Simulation summary

compound; symmetry; theory; result
Tl3BiPu2Te6; C2/m; r2SCAN+rVV10; "number of electrons in occupied 6s states per Tl atom 1.9; barycentre of the filled part of the Tl 6s band referenced to the valence band edge E_v -4.84 eV; number of electrons in occupied 6p states per Tl atom 1.1; number of electrons in occupied 6s states per Bi atom 2.0; barycentre of the filled part of the Bi 6s band referenced to the valence band edge E_v -10.85 eV; number of electrons in occupied 6p states per Bi atom 2.5"
LaZrNi8B2; P6/mmm; r²SCAN; "lanthanum 5d density of states at the Fermi energy per eV per lanthanum atom 0.27; lanthanum 4f density of states at the Fermi energy per eV per lanthanum atom 0.034; zirconium 4d density of states at the Fermi energy per eV per zirconium atom 0.70; nickel 3d density of states at the Fermi energy per eV per nickel atom 0.41; boron 2p density of states at the Fermi energy per eV per boron atom 0.24"